DFT-PBEsol run on N on O's site in a stack of amorphous SiO2 between TaN(001) electrodes with 4.0 more O per nm², 2.3 Å from the electrode's outer plane at interface 1, at a site bonded to 1 Si + 1 Ta, 8.0×10¹³ per cm² (remark: one site in one model; not checked against measurements) finished: defect formation energy at the electrode Fermi level, referenced to N2 and O2 molecules = 2.75 eV
LAK run on O on N's site in a stack of amorphous ZrO2 between TiN(001) electrodes with 5.2 more O per nm², 4.3 Å inside the electrode from interface 1, at a site bonded to 6 Ti, 8.6×10¹³ per cm² (remark: one site in one model; not checked against measurements) finished: defect formation energy at the electrode Fermi level, referenced to O2 and N2 molecules = -1.57 eV
DFT-HSE06 run on an O vacancy in a stack of monoclinic HfO2(010) between TiN(001) electrodes with 7.5 more O per nm², 2.1 Å from the electrode's outer plane at interface 2, at a site bonded to 2 Hf + 1 Ti, 9.4×10¹³ per cm² (remark: one site in one model; includes a wider rearrangement of the stack; not checked against measurements) finished: defect formation energy at the electrode Fermi level, referenced to O2 molecules = 2.59 eV, scavenging energy to move this site's O into the electrode (negative if favourable), on an inner site of the electrode's N, which is pushed towards the interface or into it = 2.02 eV, scavenging energy for moving this site's O into an existing N vacancy in the electrode (negative = favourable) = -2.15 eV, O transfer energy from this site to the nearer interface (negative = favourable) = 0.33 eV
DFT-PBEsol run on O on N's site in a stack of orthorhombic Hf0.5Zr0.5O2 between TiN(111) electrodes with 5.6 more O per nm², 1.1 Å inside the electrode from interface 1, at a site bonded to 6 Ti, 6.3×10¹³ per cm² (remark: one site in one model; not checked against measurements) finished: defect formation energy at the electrode Fermi level, referenced to O2 and N2 molecules = -1.18 eV
LAK run on interstitial B in a stack of amorphous SiO2 between Mo(110) electrodes with 1.8 more O per nm², 1.7 Å from the outermost atomic plane of the electrode at interface 1, 8.9×10¹³ cm⁻² (remark: one site in one model; includes a wider rearrangement of the stack; not checked against measurements) finished: formation energy at the electrode's Fermi level (against α-rhombohedral B) = -0.56 eV
DFT-PBEsol run on H interstitial in a stack of monoclinic HfO2(001) between two TaC(001) electrodes, embedded 3.8 Å in the electrode at interface 2, 7.5×10¹³ cm⁻² (remark: one site in one model; not checked against measurements) finished: defect formation energy at the electrode Fermi level, referenced to H2 molecules = 1.54 eV
LAK run on interstitial O in a stack of monoclinic HfO2(010) sandwiched between W(110) electrodes, 1.6 Å from the outermost atomic plane of the electrode at interface 2, 9.4×10¹³ cm⁻² (remark: one site in one model; not checked against measurements) finished: defect formation energy at the electrode Fermi level, referenced to O2 molecules = -4.29 eV
DFT-r2SCAN run on nitrogen vacancy in an O-rich TaN(001)/a-HfO2/TaN(001) stack (4.8 additional O per nm²), electrode termination layer at interface 1, bonded to 1 Hf and 5 Ta atoms, sheet density 8.0×10¹³/cm² (remark: one site in one model; includes a wider rearrangement of the stack; not checked against measurements) finished: defect formation energy at the electrode Fermi level, referenced to N2 molecules = 2.40 eV
DFT-r2SCAN run on interstitial O in a stack of amorphous SiO2 between Ru(0001) electrodes with 1.1 more O per nm², 5.8 Å from the electrode's outer plane at interface 1, in the amorphous SiO2, 10.5×10¹³ per cm² (remark: one site in one model; only one void was searched; not checked against measurements) finished: defect formation energy at the electrode Fermi level, referenced to O2 molecules = 0.66 eV
LAK run on substitutional Al at the Ti site in an amorphous HfO2 stack between Ti3AlC(001) electrodes, electrode surface layer at interface 1, site coordination 4 Al + 1 C + 1 O, 7.2×10¹³/cm² (remark: one site in one model; not checked against measurements) finished: E_f(EF = electrode Fermi level) vs. fcc Al and hcp Ti = 0.90 eV
DFT-r2SCAN run on oxygen vacancy in a metal-insulator-metal structure with amorphous Al2O3 and Mo(110) electrodes, in a-Al2O3, 3.7 Å from the outermost atomic plane of the electrode at interface 1, coordinated by 3 Al, 8.9×10¹³ cm⁻² (remark: one site in one model; includes a wider rearrangement of the stack; not checked against measurements) finished: defect formation energy at the electrode Fermi level, referenced to O2 molecules = 6.83 eV, scavenging energy for moving this site's O to an interstitial site inside the electrode (negative = favourable) = 6.08 eV, O transfer energy from this site to the nearer interface (negative = favourable) = 2.32 eV
LAK run on interstitial H in a stack of monoclinic HfO2(010) between Pt(111) electrodes, 3.8 Å inside the electrode from interface 1, 9.4×10¹³ per cm² (remark: one site in one model; only metastable here; run without spin; not checked against measurements) finished: defect formation energy at the electrode Fermi level, referenced to H2 molecules = 0.51 eV